Calculated properties

We ran MACE-MPA-0 (machine-learned potential) on LuZrNO2 [Imma] and found that its heat of formation is -2.70 eV atom⁻¹.
When CaAuBi [P63/mmc] is calculated with r²SCAN, the heat of formation is -0.72 eV atom⁻¹.
When K2SnF6 [Fm-3m] is calculated with PET-MAD-S 1.6 (machine-learned potential), the heat of formation is -2.96 eV atom⁻¹.
When BaAgPTe4 [I-4] is calculated with SevenNet-0 (machine-learned potential) (remark: doubtful: it relaxed to a cell whose proportions differ from the given one's by over 8%), the heat of formation is -0.48 eV atom⁻¹.
When CsCoS2 [Immm] is calculated with PET-OMat-S (machine-learned potential) (remark: doubtful: it relaxed to a cell whose proportions differ from the given one's by over 8%), the heat of formation is -0.72 eV atom⁻¹.
We ran mBEEF on PtAuSe2 [P2/m] (remark: doubtful: it includes the strain energy of another functional's geometry) and found that its heat of formation is -0.17 eV atom⁻¹.
We ran GGA-PBEsol on VMoPt14 [Imm2] and found that its heat of formation is -0.14 eV atom⁻¹.
When W4Mo3 [I4/mmm] is calculated with PET-MAD-S 1.6 (machine-learned potential), the heat of formation is -0.01 eV atom⁻¹.